When an O vacancy with 2 added F atoms near the amorphous Al2O3/bixbyite In2O3(001) interface (at a depth of 2.4 Å from interface 1 in bixbyite In2O3) is calculated with DFT (r2SCAN) (remark: one site in one model; not checked against measurements), the binding energy (positive if bound) relative to 2 separate atoms of interstitial F 7.2 Å into the bixbyite In2O3 (Fermi level at the VBM of bixbyite In2O3) is 3.88 eV.